* AlIn3Sb4 at +0.7% strain: HSE with spin-orbit coupling, exact exchange interpolated by composition height of the lowest side valley (X or L) 0.391 eV
* InSb (ε = +0.4%): HSE with spin-orbit coupling, exact exchange interpolated by composition height of the lowest side valley (X or L) 0.721 eV
* Ga$_2$In$_2$As$_3$P (ε = +0.1%): HSE with spin-orbit coupling, exact exchange interpolated by composition height of the lowest side valley (X or L) 0.479 eV
* GaInSb$_2$ (ε = −2%): HSE with spin-orbit coupling, exact exchange interpolated by composition height of the lowest side valley (X or L) 0.227 eV
* GaIn3As3Sb at −1% strain: HSE with spin-orbit coupling, exact exchange interpolated by composition height of the lowest side valley (X or L) 0.535 eV
* GaIn$_3$Sb$_4$ (ε = −0.3%): HSE with spin-orbit coupling, exact exchange interpolated by composition height of the lowest side valley (X or L) 0.259 eV
* Ga$_2$In$_2$As$_3$Sb (ε = −2%): HSE with spin-orbit coupling, exact exchange interpolated by composition height of the lowest side valley (X or L) 0.472 eV
* GaIn$_3$As$_4$ (ε = −0.7%): HSE with spin-orbit coupling, exact exchange interpolated by composition height of the lowest side valley (X or L) 0.608 eV